First-principles data

r2SCAN on r2SCAN+rVV10 geometries gives a surface Ir atom (bonded to H and 9 Ir, and to N of the adsorbate; 0.3 Å above the adsorbate-free surface's top heavy atom) beside the adsorbed product of the step NH2* → NH* + H* (earlier: NH2 is adsorbed alone) on Ir(111) (clean surface) (adsorbate coverage of 0.98 per nm²) (remark: the product may have lower forms) a ground-state Bader charge of Ir of 0.17 e and a Bader charge of Ir with the core hole (hole charge included) of -0.01 e.